First-principles data

Compound; Space group; Functional; Volume [Å³/atom]
TlZnB5O10; Ibam; r²SCAN; 10